Calculated properties

Formula, Space group, Case, Theory, Remark, Result
RuAl, Pm-3m, "adsorbed atomic F on the (110) surface, unreconstructed, with the step along [1-11], on the vicinal (5 4 -1) surface with terraces 10.9 Å wide, one F per 10.3 Å of step, with F at the step, bonded to 1 Al of the step's edge and 1 Ru of the step's edge", r2SCAN+rVV10 on rescaled PBEsol geometries, "not checked against measurements; run without spin, though a magnetic state may lie lower", energy relative to its best terrace site (the lower of its 2 distinct values) -0.75 eV; energy relative to its best terrace site (the higher of its 2 distinct values) -0.67 eV
W, Im-3m, "adsorbed atomic F on the (110) surface, unreconstructed, with the step along [1-11], on the vicinal (5 4 -1) surface with terraces 11.6 Å wide, one F per 8.2 Å of step, with F in the terrace's middle, bonded to 3 W of the terrace", RPBE on rescaled PBEsol geometries, not checked against measurements, energy relative to its best terrace site 0.23 eV
Cu, Fm-3m, "adsorbed atomic Br on the (111) surface, unreconstructed, with the A step (close-packed, with a square microfacet), on the vicinal (557) surface with terraces 12.4 Å wide, one Br per 7.6 Å of step, with Br in the terrace's middle, in an hcp hollow, bonded to 3 Cu of the terrace", r2SCAN+rVV10 on rescaled PBEsol geometries, not checked against measurements, energy relative to its best terrace site 0.03 eV